At the r2SCAN+rVV10 level, ZrSn₃S₇Te (P3m1, no. 156) ([1-100] axis strained uniaxially by -0.8%) shows a density of states within about 0.4 eV of the Fermi level of 0.164 states/eV per atom, an energy relative to the unstrained cell of 0.539 meV/atom and a uniaxial stress, positive in tension of -0.838 GPa. According to RPA@r2SCAN, CrCo (Pnma) has an energy of formation of 0.14 eV/atom. At the DFT-PBEsol level, Cu₃AlGa₂Te₆ (Cm, no. 8) (Cm-ordered, unlike-pair fraction 40%) shows a volume of 26.9 Å³/atom. According to DFT (r2SCAN), In3AlP2Sb2 (Cm) has a mean electron mass of 0.07 m_e. According to DFT-PBEsol, FeCo₃Pt (P2₁/m, no. 11) ((001) biaxial strain, ε = -1.5%) has a lattice constant a of 5.591 Å, a lattice constant b of 3.543 Å, a lattice constant c of 5.805 Å, a density of 12.36 g/cm³, a mean distance to the nearest neighbour of 2.425 Å and a shortest distance from Co to its first shell of neighbours of 2.372 Å. According to hybrid DFT (HSE06), ordered CaMg₀.₅Zn₁.₅Ag₂ (P-4m2, no. 115) has a lowest optical phonon at the zone centre (negative if imaginary) of 46.44 cm⁻¹. According to DFT-PBEsol, ordered Ca₂Sn₀.₅Si₀.₅O₄ (Cmmm, no. 65) has a static permittivity of 31.0. According to hybrid DFT (HSE06), Ba₄SbTe₂I (F222, no. 22) has an energy relative to the I4/mmm order of 19.59 meV/atom. At the DFT (r2SCAN) level, Hf₅Cd₄Al (P4/mmm, no. 123) ((001) biaxial strain, ε = +1%) shows a volume of 20.4 Å³/atom. At the SevenNet-l3i5 (machine-learned potential) level, Pd₅CuP (P4/mmm, no. 123) shows an energy of formation of -0.32 eV/atom. According to DFT (r2SCAN), WNi4Al3 (I4/mmm) has an energy of formation of -0.40 eV/atom. At the DFT (r2SCAN) level, CoPt5Cu4 (P4/mmm) shows an elastic constant C13 of 180.5 GPa, an elastic constant C33 of 245.9 GPa, an elastic constant C44 of 100.1 GPa, a largest spin moment on one atom of 2.233 μB, a Poisson's ratio (Hill average) of 0.344 and a longitudinal speed of sound in a polycrystal of 4.442 km/s. According to EAM (force field), Pd₅Cu₃ (P6₃/mcm, no. 193) has an energy relative to the P4/mmm structure of 122.6 meV/atom. At the DFT-PBEsol level, MnCo₃ (P4/mmm, no. 123) shows a density of 8.779 g/cm³ and a mean distance to the nearest neighbour of 2.419 Å. At the DFT-PBEsol level, LuGaB2O6 (R-3) shows a calculated smallest direct gap of 5.012 eV. According to SevenNet-l3i5 (machine-learned potential), Ca2CdSb2 (Cmc21) has an energy of formation of -0.80 eV/atom. According to hybrid DFT (HSE06), ordered KAl₀.₅Ga₀.₅Se₂ (C2, no. 5) (C2-ordered, unlike-pair fraction 100%) has a volume of 31.1 Å³/atom. At the r2SCAN+D3(BJ) level, ZrS₂ (P6₃mc, no. 186) ((0001) biaxial strain, ε = -0.5%) shows a hole mass (harmonic mean over directions) of 0.816 m_e, an energy relative to the unstrained cell of 0.651 meV/atom and a mean in-plane stress, positive in tension of -0.842 GPa. At the DFT-PBEsol level, Ge4SeTe3 (Pm) shows an elastic Debye temperature of 257.4 K. At the optPBE-vdW level, Te₂PtS₆ (C2/m, no. 12) ([010] axis strained uniaxially by -0.75%) shows a calculated band gap of 0.58 eV. At the DFT (LDA) level, NiCo₆Al (P4/mmm, no. 123) shows a net moment of 1.11 μB/atom. At the DFT (r2SCAN) level, K₃SbBr₆ (Fm-3m, no. 225) shows a density of 2.972 g/cm³, a mean distance to the nearest neighbour of 3.084 Å, a lattice constant a of 11.71 Å and a mean distance from the K site to its first shell of neighbours of 3.928 Å. At the SevenNet-0 (machine-learned potential) level, C₇Si (P-4m2, no. 115) shows an energy of formation of 0.15 eV/atom. According to DFT-PBEsol, K₂UBr₆ (Fm-3m, no. 225) has a density of 4.247 g/cm³, a mean distance to the nearest neighbour of 2.977 Å, a lattice constant a of 10.76 Å and a mean distance from the K site to its 12 nearest neighbours of 3.803 Å.